Computed values

Hg3ZnTe4 (I-42m), (100) facet, slab thickness = 12.8 Å | SevenNet-0 (machine-learned potential) | γ_surf 0.24 J m⁻²
Hf2TiTe6 (R-3), sheet, 2 layers | r2SCAN+D3(BJ) | ⟨dNN⟩ 2.815 Å | out-of-plane distance between the outermost atoms 10.20 Å | average spacing between neighboring layers 6.731 Å
Ni6BSi2 (P31m), neutral vacancy on the nickel sublattice (13-fold site), 27-atom host supercell, chemical potentials taken from the elemental phases | PBEsol | ΔEf 1.19 eV
Be2ZnSe3 (Cc), (010) facet, slab thickness = 16.9 Å | BEEF-vdW | electron affinity (EA) 3.35 eV
Sc2Ir5P2 (P4/mmm), Au substituting for Ir (14-fold site), 1 in 20 | r2SCAN+SOC | N(E) within ~0.4 eV of EF 0.308 states/eV per atom
CmCl3 (P6_3/m), (0001) facet, slab thickness = 4.1 Å | PBEsol | electron affinity (EA) 4.72 eV
Ni5Ge, (100) surface slab, approximately 11 Å thick, with Pd on the outermost Ni sites | r2SCAN | N(E) within ~0.2 eV of EF 0.806 states/eV per atom | spin polarization near the Fermi level -49.28 % | highest spin magnetic moment among all atomic sites 0.553 μ_B
In2AlN3 (I-4m2), (100) surface, 6.7 Å film | HSE12 | electron affinity (EA) 4.04 eV
HfAg3S4 (P-43m), neutral silver-on-hafnium antisite, 32-atom simulation cell | AM05 | N(E) within ~0.4 eV of EF 0.691 states/eV per atom
RuIr2Si2 (P-3m1), gold dopant on an iridium site, 1/12 substitution | LDA (remark: doubtful: it includes the strain energy of another functional's geometry) | substitution energy E_sub 0.67 eV
Ti3Ru3Ir2PtSn3 (Imm2) | SG4 | N(E) within ~0.4 eV of EF 0.373 states/eV per atom | energy of mixing ΔE_mix (reference states: TiRuIrSn and TiRuPtSn, both in space group I-4m2) -1.089 meV per atom
CrPS3Te, Co substituting for Cr in a sheet, 1 in 6 | HISS | computed largest gap near EF 2.373 eV | computed electronic gap between occupied and empty levels 2.373 eV | total magnetic moment per cell 15 μ_B | highest spin magnetic moment among all atomic sites 3.062 μ_B
InAl3P3As (Cm), (010) facet, slab thickness = 9.9 Å | r2SCAN+D3(BJ)-ATM | γ_surf 1.02 J m⁻²
Cr (chromium metal) (Pm-3n), (001) facet, slab thickness = 12.9 Å | vdW-DF3-opt2 | vacuum work function 5.07 eV; vs experiment: Cr (bcc, Im-3m): work function 4.6 eV
Ti5Al2C2N (R-3m), neutral O interstitial, 40-atom cell | r2SCAN | N(E) within ~0.4 eV of EF 0.362 states/eV per atom
Na2UI6 (R-3), two-dimensional (2D) nanosheet, 2 layers thick | TASK | valence band maximum below the vacuum level 6.12 eV
CrIr2Rh (I4/mmm), (100) facet, slab thickness = 5.7 Å | PBEsol | ⟨dNN⟩ 2.592 Å | geometric slab thickness excluding atomic radii 3.667 Å | shortest interatomic distance d_min 2.568 Å
Ba2Mg6Ge3 (P-62m) | PBEsol | volume per atom 25.6 Å³/atom
AuAlS2 (R-3m) | PBEsol | ΔHf -0.75 eV/atom
MoAl4 (Cm), platinum dopant on a molybdenum site (10-fold site), 1/6 substitution | PBEsol | N(E) within ~0.4 eV of EF 0.302 states/eV per atom
LaScGa2 (P4/mmm), neutral vacancy on the lanthanum sublattice, 32-atom host supercell, chemical potentials taken from the elemental phases | r2SCAN+SOC (remark: doubtful: it includes the strain energy of another functional's geometry) | ΔEf 1.61 eV
Zn2AlNO2 (Cmc21), (100) surface, 9.5 Å film | TM | valence band maximum below the vacuum level 5.58 eV
LaMnSbO6 (P312), neutral antimony self-interstitial, 27-atom host supercell, chemical potentials taken from the elemental phases | r2SCAN (remark: doubtful: it includes the strain energy of another functional's geometry) | ΔEf 3.79 eV
Zr3Ti3NiSb2 (P31m), neutral Ti vacancy, 27-atom cell, from the pure elements | HSE06 (remark: doubtful: it includes the strain energy of another functional's geometry) | ΔEf 2.65 eV
In3GaP4 (I-42m), neutral gallium-on-indium antisite (site 1 of 2), 32-atom host supercell, chemical potentials taken from the elemental phases | r2SCAN | ΔEf -0.04 eV
Mn2FeGa (F-43m) | PBEsol+SOC (remark: doubtful) | N(E) within ~0.2 eV of EF 0.970 states/eV per atom | highest spin magnetic moment among all atomic sites 2.547 μ_B | max. abs. orbital moment on a single atom 0.030 μ_B
Mg3Si2 (P43212), (100) surface, 10.4 Å film | HSE12s | N(E) within ~0.2 eV of EF 0.177 states/eV per atom
BaSiTe3 (P-1) | vdW-DF2 | computed lowest direct band-gap energy E_dir 1.318 eV
AgInSe2 (silver indium diselenide) (R-3m), manganese dopant on a silver site, 14.3% Mn-doped | MS-B86bl (remark: doubtful: the moment doesn't fit the electron count, so bands are partly filled on this k-mesh) | total magnetic moment per cell 4.988 μ_B | highest spin magnetic moment among all atomic sites 4.427 μ_B
Cd2ZnHg5S6Se2 (P1) | HSE06 (remark: doubtful: it includes the strain energy of another functional's geometry) | energy of mixing ΔE_mix (reference states: CdZn3S3Se and CdHg3S3Se, both in space group Cm) 4.660 meV per atom
Cu2ZnIn2SeS4 (Cm) | MACE-MPA-0 (machine-learned potential) | shear sound speed (polycrystalline) 2.232 km s⁻¹ | Debye temperature from elastic constants 264.9 K
clinopyroxene MgGeO3 (C2/c), B substituting for Ge, 25% B | PBEsol+D3(BJ) | total magnetic moment per cell 1 μ_B | highest spin magnetic moment among all atomic sites 0.417 μ_B